DFT results

We ran DFT-HSE06 on a neutral silicon-on-chromium antisite (Si_Cr) (site 2 of 2) in Cr₅MnSi₂ (P4̄m2) (32-atom cell, from the pure elements) (remark: doubtful: it includes the strain energy of another functional's geometry) and found that its formation energy is -0.2 eV.

When a neutral Pt vacancy (12-fold site) in YPt3P (I4mm) (25-atom cell, from the pure elements) is calculated with DFT-r2SCAN, the formation energy is 1.8 eV.

We ran SCAN+rVV10 on a neutral nickel vacancy (V_Ni) (12-fold site) in dinickel germanide (P6̄2m) (27-atom cell, Ge-rich) (remark: doubtful: it includes the strain energy of another functional's geometry) and found that its formation energy is 0.3 eV.

We ran DFT-PBEsol on a neutral potassium vacancy (V_K) (6-fold site) in K₃Mn₂O₈ (R3̄m) (26-atom cell, from the pure elements) and found that its formation energy is 3.6 eV.